DFT results

At the PBEsol ΔSCF on r2SCAN+rVV10 geometries level, a surface Zn atom (bonded to 4 O; 1.2 Å below the adsorbate-free surface's top heavy atom; one of 2 alike) beside the adsorbed product of the step OH* + aniline → NHPh* + H2O on hydroxylated w-ZnO(0001) with a bridging OH coverage of 5.6 nm⁻² (coverage 0.92 per nm²) (remark: the slab has an unscreened polarization field; the slab's own field lowers the top's lines by roughly 0.2 eV against the substrate's; the product may have lower forms) shows a ΔBE(Zn 2p3/2) vs. the substrate peak of 0.22 eV.